Task: estimate the r2SCAN+SOC result for the (10-10) surface of Y2ZrIr3 [P63/mmc] (14.6 Å film).
Answer: electron work function 3.48 eV

Task: estimate the r2SCAN+D3(BJ) result for a neutral S vacancy (site 6 of 10) in Hf2ZrNb2S10 [P3m1] (45-atom cell).
Answer: average outward movement of the atoms coordinating the defect site 0.242 Å and largest host-atom relaxation distance 0.264 Å